{"compound": "RbN3", "space_group": "C2/m", "method": "r²SCAN", "electronic dielectric constant": 2.45, "lowest optical phonon frequency at Γ [cm-1]": 110, "highest Γ-point phonon frequency including LO–TO splitting [cm-1]": 2213}